DFT results

- InGaZnO$_4$ in the amorphous state, O atom (bonded to 1 In and 3 Zn; 3.12 Å from the defect) at an O vacancy (charge +2; the missing O was bonded to 1 Ga and 3 Zn; nearest metals Zn at 2.1 Å, Zn at 2.6 Å, Zn at 2.7 Å, Ga at 2.9 Å and In at 3.5 Å): HSE06 on r2SCAN geometries (remark: such values missed their lab check; a learned potential made the glass) ¹⁷O NMR quadrupolar coupling parameter C_Q -1.89 MHz
- amorphous oxide with a metal composition of In:Ga:Zn = 2:1:1, O atom (bonded to 3 In at 2.02 to 2.12 Å), defect-free, quenched sample 6: r2SCAN with semicore states (remark: such values missed their lab check; a learned potential made the glass) ¹⁷O NMR quadrupolar coupling parameter C_Q 3.05 MHz
- amorphous oxide with a metal composition of In:Ga:Zn = 1:4:1, O atom (bonded to 1 In and 2 Ga; 3.11 Å from the defect) at an O vacancy (charge 0; the missing O was bonded to 1 In and 2 Ga; nearest metals Ga at 1.3 Å, Ga at 1.7 Å, In at 2.5 Å, Ga at 3.1 Å and Ga at 3.4 Å): r2SCAN (remark: such values missed their lab check; a learned potential made the glass) ¹⁷O NMR quadrupolar coupling parameter C_Q 6.00 MHz, asymmetry η$_Q$ of the quadrupole coupling tensor 0.13
- amorphous oxide with a metal composition of In:Ga:Zn = 2:1:2, O atom (bonded to 2 In and 2 Zn at 1.96 to 2.25 Å), defect-free, quenched sample 1: HSE06 on r2SCAN geometries (remark: such values missed their lab check; a learned potential made the glass) ¹⁷O NMR quadrupolar coupling parameter C_Q -3.02 MHz
- amorphous oxide with a metal composition of In:Ga:Zn = 1:3:6, O atom (bonded to 1 Ga and 2 Zn at 1.83 to 1.97 Å), defect-free, quenched sample 1: HSE06 on r2SCAN geometries (remark: such values missed their lab check; a learned potential made the glass) ¹⁷O NMR quadrupolar coupling parameter C_Q 5.32 MHz
- In$_2$O$_3$ in the amorphous state, O atom (bonded to 4 In; 3.57 Å from the defect) at interstitial H (charge -1; as H on metal; nearest metals In at 1.9 Å, In at 2.0 Å, In at 2.9 Å, In at 3.0 Å and In at 3.2 Å): LAK on r2SCAN geometries (remark: such values missed their lab check; a learned potential made the glass; usually not the lowest form at this charge) ¹⁷O NMR quadrupolar coupling parameter C_Q 2.55 MHz
- amorphous oxide with a metal composition of In:Ga:Zn = 4:1:1, O atom (bonded to 4 In at 2.05 to 2.25 Å), defect-free, quenched sample 4: LAK on r2SCAN geometries (remark: such values missed their lab check; a learned potential made the glass) ¹⁷O NMR quadrupolar coupling parameter C_Q -1.92 MHz
- amorphous In-Zn oxide (In:Zn = 1:3), O atom (bonded to 1 In and 3 Zn; 2.94 Å from the defect) at an O vacancy holding one H (charge +1; as H on metal; the missing O was bonded to 2 In and 2 Zn; nearest metals Zn at 1.8 Å, Zn at 2.3 Å, In at 2.5 Å, In at 2.6 Å and Zn at 2.8 Å): LAK on r2SCAN geometries (remark: such values missed their lab check; a learned potential made the glass) ¹⁷O NMR quadrupolar coupling parameter C_Q -2.27 MHz
- amorphous In-Ga-Zn oxide (In:Ga:Zn = 2:3:1), O atom (of a hydroxyl; neighbours In at 2.14 Å (which has 5 O), In at 2.31 Å (6 O), In at 2.38 Å (6 O); H at 0.977 Å; 0.98 Å from the defect) at an O vacancy holding two H (charge +2; as one H on metal and a hydroxyl; the missing O was bonded to 2 In, 1 Ga and 1 Zn; nearest metals Ga at 1.8 Å, In at 2.2 Å, Zn at 2.5 Å, In at 2.5 Å and In at 3.6 Å): r2SCAN (remark: such values missed their lab check; a learned potential made the glass; the sign means little, as η is near 1) ¹⁷O NMR quadrupolar coupling parameter C_Q -5.57 MHz, asymmetry η$_Q$ of the quadrupole coupling tensor 0.98
- amorphous In-Ga-Zn oxide (In:Ga:Zn = 5:1:6), O atom (bonded to 2 In and 2 Zn at 1.96 to 2.24 Å), defect-free, quenched sample 1: LAK on r2SCAN geometries (remark: such values missed their lab check; a learned potential made the glass) ¹⁷O NMR quadrupolar coupling parameter C_Q -1.44 MHz
- amorphous In-Ga-Zn oxide (In:Ga:Zn = 5:1:3), O atom (bonded to 3 In and 1 Zn; 3.58 Å from the defect) at an O vacancy holding two H (charge 0; as two H on metals; the missing O was bonded to 2 In and 1 Zn; nearest metals In at 2.1 Å, In at 2.1 Å, Zn at 2.2 Å, In at 3.2 Å and Zn at 3.2 Å): r2SCAN (remark: such values missed their lab check; a learned potential made the glass) ¹⁷O NMR quadrupolar coupling parameter C_Q -1.25 MHz, asymmetry η$_Q$ of the quadrupole coupling tensor 0.32
- amorphous oxide with a metal composition of In:Ga:Zn = 1:3:2, O atom (bonded to 1 Ga and 2 Zn; 2.74 Å from the defect) at interstitial H (charge -1; as H on metal; nearest metals Ga at 1.6 Å, Zn at 2.0 Å, Ga at 2.6 Å, Ga at 2.9 Å and Ga at 3.0 Å): HSE06 on r2SCAN geometries (remark: such values missed their lab check; a learned potential made the glass; usually not the lowest form at this charge) ¹⁷O NMR quadrupolar coupling parameter C_Q 4.62 MHz